Computed values

Crystal, System, Functional, Remark, Result
"InGaZnO₄ (amorphous, surface OH: 6.9 nm⁻²)", "band of the bend of OH bonded to Ga and In (the 2nd highest in wavenumber of 4 such; one mode per cell) at the reacting site before the step O-SiH2(NEt2)* + H2O → O-SiH2(OH)* + HNEt2 (earlier: SiH2(NEt2)2 binds at O-H and loses NEt2 as HNEt2), 1.2 nm² cell", rev-vdW-DF2, "such values missed their lab check in r2SCAN+rVV10; one small patch, and a learned potential made the glass", harmonic frequency ω 1026 cm⁻¹
uncovered (110) face of molybdenum, "band of the antisymmetric C-H stretch of CH3 bonded to three Mo (the lower in wavenumber of 2 such; one mode per cell) at the reacting site after the step AlMe3 → AlMe2* + Me*, 1.1 nm² cell", PBEsol, such values missed their lab check in r2SCAN+rVV10; the product may have lower forms, harmonic frequency ω 2666 cm⁻¹
β-Si3N4(0001) with 6.0 NH2 and 6.0 NH per nm², "gain peak (mostly the antisymmetric N-H stretch of weakly hydrogen-bonded NH2 bonded to Hf and Si) in the infrared difference spectrum (after less before, reacting groups only, field normal to the surface, 20 cm-1 line width) of the step N-H* + HfCl4 → N-HfCl3* + HCl, 1.5 nm² cell", r²SCAN+rVV10, such values missed their lab check in r2SCAN+rVV10; the product may have lower forms, harmonic frequency ω 3557 cm⁻¹
uncovered (111) face of iridium, "band of the in-plane vibration of H bonded to three Ir (mixed with the wag of SiH2 bonded to three Ir; the higher in wavenumber of 2 such; one mode per cell) at the reacting site before the step SiH3* → SiH2* + H* (earlier: SiH4 dissociates at its bond to H), 1.0 nm² cell", r²SCAN+rVV10, "such values missed their lab check in r2SCAN+rVV10; one H had left the Si atom beforehand, which the equation doesn't show", harmonic frequency ω 692 cm⁻¹; harmonic frequency ω of the deuterated analog (D for H) 499 cm⁻¹